Simulation summary

## Au3Sn5Sb [P2/m]
r2SCAN meta-GGA results
EFG tensor eigenvalue Vzz for Sb: 7.25 ×10²¹ V/m²
asymmetry parameter of the electric field gradient at Sb: 0.24
size of the Sb NMR quadrupolar coupling CQ: 95.2 MHz
highest Sb NQR frequency: 28.2 MHz

## Na2YPuO6 [R3]
HSE06 hybrid DFT results
calculated minimum vertical gap between the valence and conduction bands: 3.34 eV

## Sr2MgPd4As3 [P-4m2]
r2SCAN meta-GGA results
EFG tensor eigenvalue Vzz for Sr: 2.03 ×10²¹ V/m²
asymmetry parameter of the electric field gradient at Sr: 0.40
size of the Sr NMR quadrupolar coupling CQ: 15.0 MHz
highest Sr NQR frequency: 2.47 MHz
EFG tensor eigenvalue Vzz for Mg: 0.44 ×10²¹ V/m²
asymmetry parameter of the electric field gradient at Mg: 0.00

## Cm2PoS2 [P-3m1]
r2SCAN+rVV10 results
Bader basin volume averaged over Cm sites: 21.0 Å3
mean Po Bader volume: 44.0 Å3
mean S Bader volume: 27.9 Å3

## BaLaF5 [P4/mmm]
r2SCAN meta-GGA results
E_form: -4.35 eV atom⁻¹

## Ce3PdIn11 [P4/mmm]
r2SCAN meta-GGA results
volume: 25.1 A^3/atom

## Sr2GaPaO6 [P2_1/c]
r2SCAN meta-GGA results
volume: 13.8 A^3/atom

## TiCrCo [Imma]
r2SCAN meta-GGA results
ε′(633 nm): 2.3
ε″(633 nm): 34